Q: What does r2SCAN+rVV10 give for EtOH adsorbed on α-cristobalite SiO2(101) with 4.9 Si-CH3 per nm² (molecularly adsorbed at 0.61 per nm²)?
A: The shortest hydrogen bond (O-H···O, from the adsorbate's H to the acceptor) is 2.10 Å.